At the evGW0@r2SCAN level, ZnMg₂O₃ in Immm shows a calculated E_g^dir of 6.147 eV.

At the GW (G0W0 from HSE06) level, ordered Ga₀.₆Al₀.₄As₀.₂Sb₀.₈ in Imm2 (+1.5% strain along the [010] axis, no transverse cell relaxation) shows a calculated E_g^dir of 1.117 eV.